Within AK13, ZrAs2O6F2 [P-3m1, #164] (remark: doubtful) is found to have a harmonic average of the effective mass of holes over crystal directions of 3.017 mₑ.

Within rev-vdW-DF2, Hf2ZrInC [P4/mmm, #123] (keeping the Hf2TiInC lattice) is found to have a DOS near E_F (about ±0.2 eV) of 0.513 states/eV per atom.

In3AlAs2Sb2 [Pmm2, #25] (+3% uniaxial strain parallel to [010]) was studied in DFT (PBEsol), where its strain energy E_s equals 5.492 meV per atom and its uniaxial stress σ (positive in tension) equals 1.945 GPa.

ordered Mg0.5Zn0.5Se [I-42d, #122] was studied in DFT-LDA (remark: doubtful: it includes the strain energy of another functional's geometry), where its formation energy per atom equals -0.93 eV atom⁻¹.

Within SCAN, WVSiGe3 [Amm2, #38] is found to have a V/N of 14.2 Å³/atom.

Within DFT-LDA, Ge3C [R-3m, #166] is found to have a formation energy per atom of 0.59 eV atom⁻¹.

MgCd6Se6Te [R3m, #160] was studied in HSE06 hybrid DFT, where its calculated VBM–CBM gap equals 1.43 eV.

LaPd2Al [Pmmn, #59] was studied in PET-OMat-S (machine-learned potential), where its lowest zone-center optical phonon frequency (negative if imaginary) equals 67.21 cm^-1.

Within DFT (PBEsol), CdPtSn2O6 [Cmmm, #65] (+1.5% uniaxial strain parallel to [001]) is found to have a DOS near E_F (about ±0.2 eV) of 0.076 states/eV per atom, a strain energy E_s of 1.824 meV per atom and a uniaxial stress σ (positive in tension) of 3.107 GPa.

Within BEEF-vdW, Mg2NbAg3 [P4/mmm, #123] is found to have a formation energy per atom of 0.02 eV atom⁻¹.

Within PBEsol+SOC, CeAgO [P4/nmm] is found to have a DOS near E_F (about ±0.2 eV) of 2.159 states/eV per atom, a maximum local spin moment of 0.616 μB and a magnitude of the largest atomic orbital magnetic moment of 0.547 μB.

Within DFT (PBEsol), YHfGe [P4/nmm, #129] is found to have a lowest zone-center optical phonon frequency (negative if imaginary) of 102.6 cm^-1, a phonon-induced electrical resistivity parallel to the basal plane at 300 K of 41.97 μΩ-cm, a phonon-limited resistivity along the c axis at 300 K of 157.9 μΩ-cm, an electron-phonon mass enhancement parameter λ of 0.419 and a 300 K electron mean free path of 3.485 nm.

Within DFT (PBEsol), CsLiCd3O4 [Cm] is found to have a harmonic average of the effective mass of holes over crystal directions of 0.791 mₑ, an isotropic shear modulus μ (Hill approximation) of 26.60 GPa, a Hill-averaged Young's modulus of 71.27 GPa, a ν_VRH of 0.340 and an aggregate compressional wave velocity V_P of 4.154 km s⁻¹.

Within r2SCAN+SOC, Mg4La5Y3 [I4/mmm, #139] is found to have a DOS near E_F (about ±0.4 eV) of 1.157 states/eV per atom and an excess enthalpy over a mechanical mixture of P4/mmm MgLa2 and P4/mmm MgY2 of -2.631 meV per atom.

Rh3Co2 [I4/mmm, #139] was studied in PBEsol+DMFT, where its maximum long-time d-shell magnetic moment in the paramagnetic phase equals 0.813 μB, its highest instantaneous on-site magnetic moment of the d electrons equals 1.691 μB and its QP mass enhancement equals 1.871.

Within DFT (PBEsol), CsScTe2 [P6_3/mmc, #194] is found to have a harmonic average of the effective mass of holes over crystal directions of 0.327 mₑ, an isotropic shear modulus μ (Hill approximation) of 18.48 GPa, a Hill-averaged Young's modulus of 46.50 GPa, an elastic constant C11 of 51.19 GPa and an elastic constant C12 of 19.94 GPa.

Rb2CsKAg4S4 [C2/m] (-1% biaxial strain in the (100) plane) was studied in HSE06 hybrid DFT, where its calculated min. direct gap equals 1.317 eV, its strain energy E_s equals 1.850 meV per atom and its ⟨σ_∥⟩ (tension positive) equals -1.085 GPa.

Within r2SCAN meta-GGA, ordered GaP0.6Sb0.4 [R3m, #160] (under uniaxial strain of +1.6% in the [11-20] direction, other dimensions fixed) is found to have a lowest zone-center optical phonon frequency (negative if imaginary) of 39.26 cm^-1.

MgHfZrZn [P4mm, #99] was studied in r2SCAN meta-GGA, where its (ρλ)_c equals 15.01 10⁻¹⁶ Ω m².

Within PET-OMat-S (machine-learned potential), NbCr2C2N [Amm2] is found to have an incompressibility of 328 GPa.

InAlTe3 [P2_1/m, #11] (+2.4% shear, axes [010] and [001]) was studied in HSE06+D3, where its lowest zone-center optical phonon frequency (negative if imaginary) equals 13.70 cm^-1.

ZnGaAlO4 [I-4, #82] was studied in HISS, where its V/N equals 12.3 Å³/atom.

Within HISS, MgAgZn2 [P4/mmm, #123] (remark: without LO-TO splitting) is found to have a highest Γ-point phonon frequency of 250 cm^-1.

Within r2SCAN meta-GGA, AlNbO4 (aluminum niobate) [P2/c, #13] is found to have an isotropic shear modulus μ (Hill approximation) of 96.30 GPa, a Hill-averaged Young's modulus of 252.2 GPa, a ν_VRH of 0.309, an aggregate compressional wave velocity V_P of 8.290 km s⁻¹ and a transverse sound velocity v_t of the polycrystalline aggregate of 4.355 km s⁻¹.

Sc2SeTe2 [R-3m, #166] (+0.75% shear, axes [1-100] and [11-20]) was studied in r2SCAN+rVV10, where its lowest zone-center optical phonon frequency (negative if imaginary) equals 54.15 cm^-1.

Within DFT (PBEsol), Co2HfSi2 [I4/mmm, #139] (under an applied pressure of 4 GPa) is found to have a V/N of 12.7 Å³/atom.

Fr2Rb2Ag4TeSe3 [Cm, #8] was studied in r2SCAN meta-GGA, where its harmonic average of the effective mass of holes over crystal directions equals 0.191 mₑ, its ω_max(Γ) of the simulation cell equals 169.2 cm^-1 and its excess enthalpy over a mechanical mixture of P-3m1 FrRbAg2Te2 and P-3m1 FrRbAg2Se2 equals 6.509 meV per atom.

Within DFT-LDA, Ti2ZnN [P63/mmc] is found to have a DOS near E_F (about ±0.2 eV) of 0.559 states/eV per atom.

tetragonal SrNbO3 was studied in HSE06 hybrid DFT, where its DOS near E_F (about ±0.4 eV) equals 0.214 states/eV per atom.

Within r2SCAN meta-GGA, Ba4Zr3PbO12 [Im-3m, #229] (+1.6% uniaxial strain parallel to [111]) is found to have a strain energy E_s of 2.520 meV per atom and a uniaxial stress σ (positive in tension) of 3.339 GPa.

Within DFT-LDA, Ti4Ru [R-3m, #166] is found to have a V/N of 14.9 Å³/atom.

Within r2SCAN-L, Zn2SSe [R3m] (+2% biaxial strain in the (0001) plane, other dimensions held) is found to have a calculated VBM–CBM gap of 1.63 eV.